Calculated properties

Crystal, Symmetry, Case, Theory, Remark, Calculated energy band gap [eV], measured
zinc-blende FeN, "F-43m, cubic", treated as non-magnetic, r2SCAN, -, 0.00, -
ordered In0.75Ga0.25Sb, "P-43m, cubic", -, HSE06, without spin-orbit coupling, 0.31, -
Zn2GeSiSb4, "I-4, tetragonal", -, HSE06, -, 0.71, -
In6TeO12, R-3, -, DD-r2SCANH with spin-orbit coupling, -, 3.81, -
Au7LaBa4F32, "P1, triclinic", -, HSE06, -, 4.33, -
In15Cd8AuGe8As32, "I-4, tetragonal", -, HSE06, -, 0.00, -
BiIn16As15, "I-43m, cubic", -, HSE06, without spin-orbit coupling, 0.25, -
Na2MnSnO4, P2/c, -, r2SCAN+U, -, 1.59, -
Sc3Au5, P4/mmm, -, r2SCAN, -, 0.00, -
alpha-La, -, -, r2SCAN+rVV10, -, 0.00, "band gap 0 eV (a metal, no gap)"
HgAg2GeSeS3, "Cm, monoclinic", -, HSE06, -, 1.06, -
AgLa2Se, "Cmcm, orthorhombic", -, r2SCAN, -, 0.00, -
cubic CaKF3, -, -, HSE06, -, 8.37, CaKF3 (Pnma): band gap 10.86 eV
TiIn2O5, "Pnma, orthorhombic", -, DD-r2SCANH with spin-orbit coupling, -, 4.37, -
TiYSbO6, "P312, trigonal", -, DD-r2SCANH with spin-orbit coupling, -, 5.57, -
V7Sc8FeO32, "P1, triclinic", -, HSE06, -, 2.31, -